Simulation summary

| crystal | system | theory | remark | Zn 2p3/2 binding energy (referenced to the vacuum level of the adsorbate-free surface, calibrated to one measured line) [eV] |
|---|---|---|---|---|
| hydroxylated wurtzite ZnO(0001), with 5.6 bridging OH per nm² | surface Zn atom (bonded to 3 O, and to F of the adsorbate; 1.5 Å below the adsorbate-free surface's top heavy atom) beside intact adsorbed BF3, coverage 0.92 per nm² | HSE06 ΔSCF on r²SCAN+rVV10 geometries | its lab check passed, but had no case like this; the slab has an unscreened polarization field; the slab's own field lowers the top's lines by roughly 0.2 eV against the substrate's; its calibration, in a metal, may not carry over; a bond of the surface opens | 1024.51 |